Simulation summary

| crystal | symmetry | method | remark | calculated band gap [eV] | experimental value |
|---|---|---|---|---|---|
| CsMnNpCl6 | Imma, #74 | r2SCAN+U | - | 2.67 | - |
| Cs2PbPuO6 | C2/m, #12 | HSE | - | 1.65 | - |
| C12H12O6P2 | P2_1/c, #14 | HSE | - | 3.83 | - |
| Fe2CrO5 | Cmcm, #63 | HSE | - | 2.12 | - |
| RbGeNbS5 | P-1, #2 | HSE | - | 1.54 | - |
| Sr2Cu2CoO2S2 | I4/mmm, #139 | HSE | - | 2.63 | - |
| NiPt | Cm, #8 | HSE | - | 0.00 | Pt0.5Ni0.5 (alloy, disordered fcc, Fm-3m): band gap 0 eV (a metal, no gap) |
| La3NiWO6S3 | P6_3/m, #176 | r²SCAN | - | 0.00 | - |
| NiPdO3 | R-3, #148 | HSE | - | 2.80 | - |
| Ag4Au3 | C2/m, #12 | r²SCAN | - | 0.00 | - |
| Hg2PuF8 | C2, #5 | HSE | - | 3.69 | - |
| Rb2UBrCl6 | P1, #1 | HSE | - | 1.67 | - |
| Rb2BaCdBi2 | Pmc2_1, #26 | HSE | - | 0.20 | - |
| RbGeCl2F | P2_1/m, #11 | r2SCAN+rVV10 | - | 4.57 | - |
| YF3 | P6_3cm, #185 | HSE | - | 10.08 | - |
| TaCo4Rh | F-43m, #216 | HSE | - | 0.00 | - |
| Zr3Fe3CuGe2 | P-62m, #189 | r²SCAN | - | 0.00 | - |
| FeMoF5 | C2/c | HSE | - | 3.69 | - |
| RbNiSbF6 | P3, #143 | HSE | - | 5.37 | - |
| Rb2Ce2VSe6 | C2/m | HSE | - | 0.14 | - |
| CaLaNi17 | R3m | r²SCAN | - | 0.00 | - |
| Bi2Po2S | R-3m, #166 | HSE | - | 0.32 | - |
| BaBi2SnS6 | R3, #146 | HSE | - | 1.44 | - |
| CsPaUO6 | Imma, #74 | HSE | - | 3.86 | - |
| MgMnP | P4/nmm, #129 | HSE | - | 0.00 | - |
| La3YGa4 | P4/mmm, #123 | r²SCAN | - | 0.00 | - |
| Ba(OH)2·H2O | Pmc2_1, #26 | HSE | - | 6.13 | - |
| Tl2BaS2 | R-3m, #166 | r2SCAN+rVV10 | - | 1.93 | - |
| Tl3Pm2ErTe6 | C2/m, #12 | HSE | 4f levels left out | 0.93 | - |
| Ca2Ru2Si2C | C2/m, #12 | r²SCAN | - | 0.00 | - |
| Fe3Ni13 | Amm2, #38 | r²SCAN | - | 0.00 | - |
| Ce2AcUO8 | Pmmm | HSE | - | 2.12 | - |